DFT-r2SCAN gives monoclinic Sr2GeO4 (strontium orthogermanate) (space group P2_1/c) a crystal density of 4.96 g/cc, an energy above the convex hull of competing phases of -51 meV/atom and an energy of cohesion of 5.44 eV/atom.
the study of doping limits (r²SCAN, against HSE06's band edges) predicts that kesterite ZnAg2SiSe4 has an n-type doping limit below the CBM of 0.73 eV and a Fermi-level limit for hole doping, measured upward from the top of the valence band of 0.25 eV.
DFT-r2SCAN predicts that FeGe2 (space group I4/mcm) has a shear modulus of 88 GPa and a Young's modulus E of 212 GPa.
r²SCAN+rVV10 gives ThNF (space group R-3m) a formation energy from the elements of -3.18 eV/atom.
DFT-r2SCAN gives a (20-1)-oriented surface of triclinic Zn15CdSi8O40 (space group P1) a surface energy per unit area of 0.70 J/m².
DFT-r2SCAN gives HoFe2Ge2 (space group I4/mmm) a cell volume per atom of 16.5 Å³/atom.
DFT-r2SCAN gives rhombohedral WAl31O48 (space group R3) a cell volume per atom of 8.6 Å³/atom.
DFT-r2SCAN gives the (01-12) surface of Gd15LuCu16O48 (space group R3) (remark: perhaps lowered by a distortion) a surface energy per unit area of 1.49 J/m².
DFT-r2SCAN gives alpha-NaFeO2-type HfSrN2 (space group R-3m) a crystal density of 8.56 g/cc, an energy above the convex hull of competing phases of 17 meV/atom and an energy of cohesion of 6.03 eV/atom.
DD-RSH-CAM with spin-orbit coupling gives BaGaAlSe4 (space group P4/nbm) a computed DD-RSH-CAM minimum direct gap minus fundamental gap of 0.32 eV.
r²SCAN+rVV10 predicts that monoclinic Sn5S7 (space group C2/m) has a bulk modulus of 39 GPa.
DFT-r2SCAN gives tetragonal La2GeH2 (space group I4/mmm) a shear modulus of 17 GPa and a Young's modulus E of 47 GPa.
DFT-r2SCAN gives the (20-21) surface of RbNi2In9 (space group P6/mmm) (remark: on (20−21), nearest to Ni) a dissociative adsorption barrier of gas-phase H2 (r2SCAN) of 0.093 eV.
r²SCAN+rVV10 gives orthorhombic InYTe3 (space group Ama2) a crystal density of 5.16 g/cc, an energy above the convex hull of competing phases of 41 meV/atom and an energy of cohesion of 3.91 eV/atom.
DFT-r2SCAN gives a (0001)-oriented surface of rhombohedral NiCsAsO4 (space group R-3) a surface energy per unit area of 0.08 J/m².
a fit to the RPA's screening (on r²SCAN's bands) predicts that monoclinic CaGeSe2 (space group Pm) has an inverse screening radius of 1.20 Å⁻¹.
RPBE gives hexagonal In3Ir2Zr3 (space group P-62m) an E_ad of O using RPBE of -1.97 eV, an E_ad of N using RPBE of -1.03 eV and a RPBE adsorption energy of N relative to that of O of 0.943 eV.
r²SCAN+rVV10 predicts that spinel MgY2Se4 has a formation energy from the elements of -1.98 eV/atom.
DFT-r2SCAN predicts that a (103)-oriented surface of tetragonal Co2SmSi2 (space group I4/mmm) (no spin) has a workfunction of 3.98 eV.
DFT-r2SCAN gives cubic InGd3N (space group Pm-3m) a bulk modulus of 86 GPa.
DFT-r2SCAN gives triclinic Rh8NiSr7Te8O48 (space group P1) a cell volume per atom of 14.0 Å³/atom.
DFT-HSE06 predicts that orthorhombic TiNaCsO3 (space group Cmcm) has a formation energy from the elements of -2.49 eV/atom.
r²SCAN, against HSE06's band edges gives a B-on-Si substitution in orthorhombic SiO2 (silicon(IV) oxide) (space group Ibam) an E_A − E_V of 2.86 eV and a deepest defect energy level (above the VBM or below the CBM, whichever is closer) of 2.86 eV.
r²SCAN+rVV10 predicts that MgSn3Br8 (space group R-3m) has a crystal density of 4.45 g/cc, an energy above the convex hull of competing phases of 65 meV/atom and an energy of cohesion of 2.99 eV/atom.
RPBE gives monoclinic In5Rh2 (space group C2/m) an E_ad of H using RPBE of -0.20 eV.
DFT-HSE06 gives triclinic AlInCu2Se2S2 (space group P1) a cell volume per atom of 21.6 Å³/atom.
r²SCAN+rVV10, against HSE06's band edges predicts that Sn on Bi's site in orthorhombic Bi2Se3 (space group Pnma) has a depth of the donor charge transition level from the CBM of 0.85 eV, an E_A − E_V of 0.68 eV, a deepest defect energy level (above the VBM or below the CBM, whichever is closer) of 0.68 eV and a photon energy ħω_max at the maximum of the defect emission band of 0.52 eV.
DFT-r2SCAN gives a (211)-oriented surface of cubic Mo3Nb4Ti (space group Im-3m) a surface energy per unit area of 2.76 J/m².
the RPA on the spins' coupling (on r²SCAN+U's orbitals) predicts that hexagonal InFeO3 (space group P6_3/mmc) has a RPA ferromagnetic stabilization energy of -194 meV per magnetic atom and a RPA superexchange coupling across one anion of -48.5 meV.
band alignment in G0W0 (on r²SCAN's bands) predicts that a (100)-oriented surface of orthorhombic Ca2GeO4 (dicalcium germanate) (space group Pnma) has a G₀W₀ ionisation potential (IP) of 6.52 eV and an EA (G0W0, most stable surface) of -0.02 eV.
DFT-r2SCAN gives Cs2CdI4 (space group Pnma) a magnetization M of 0.00 Bohr magnetons per atom.
r²SCAN+rVV10 predicts that tetragonal Cd4Te2SeS (space group I-4) has a formation energy from the elements of -0.63 eV/atom.